Simulation summary

Within hybrid DFT (HSE06), CoSi₃Ta₈ [P422] (remark: without LO-TO splitting) is found to have a highest Γ-point phonon frequency of 442 1/cm.
Within hybrid DFT (HSE06), Cu₂In [Cmcm] ((001)-plane biaxial strain: +1.5%) (remark: without LO-TO splitting) is found to have a highest Γ-point phonon frequency of 206 1/cm.
Ca2SiF8 [C2/m] was studied in DFT-PBEsol (remark: without LO-TO splitting), where its highest Γ-point phonon frequency equals 810 1/cm.
Within DFT-PBEsol, Te₃TlV [C222₁] (remark: without LO-TO splitting) is found to have a highest Γ-point phonon frequency of 295 1/cm.
Within PET-OMat-S (machine-learned potential), Ru2AgCu3 [Amm2] (at 6 GPa) (remark: without LO-TO splitting) is found to have a highest Γ-point phonon frequency of 243 1/cm.
Within DFT-PBEsol, LiLaAg2P2 [P-3m1] (remark: without LO-TO splitting) is found to have a highest Γ-point phonon frequency of 330 1/cm.
InAl3Sb4 [P3m1] was studied in DFT-PBEsol (remark: without LO-TO splitting), where its highest Γ-point phonon frequency equals 319 1/cm.
Within PET-MAD-S 1.6+D3(BJ) (machine-learned potential), Br₄LiY [C2/m] (remark: without LO-TO splitting) is found to have a highest Γ-point phonon frequency of 261 1/cm.